| compound | symmetry | system | theory | remark | result |
|---|---|---|---|---|---|
| an adlayer of NiCp on Al-terminated Ni2Al3(10-11) | - | 1.93 nm² cell | rev-vdW-DF2 | - | work function at a coverage of 2.1 per nm² 3.51 eV; average net Bader charge on each adsorbate at 2.1 nm^-2 -1.79 e; work function at a coverage of 2.6 per nm² 3.55 eV; average net Bader charge on each adsorbate at 2.6 nm^-2 -1.68 e; work function at a coverage of 3.1 per nm² 3.58 eV; average net Bader charge on each adsorbate at 3.1 nm^-2 -1.61 e |
| Ti | P63/mmc | free-standing 1.02 nm diameter [10-10] nanowire, 24 atoms per repeat | RPBE on rescaled r2SCAN geometries | this method missed its lab check on elements' work functions | Φ 3.31 eV |
| N/Ir(100) with 13.6 N atoms nm⁻² adsorbed on the originally clean surface | - | in-plane supercell area: 1.18 nm2 | r2SCAN+rVV10 | a rebuilt layer, which a real surface needn't reach; this method missed its lab check on level shifts | electron work function 5.61 eV; Φ(modified) − Φ(unmodified) -0.13 eV |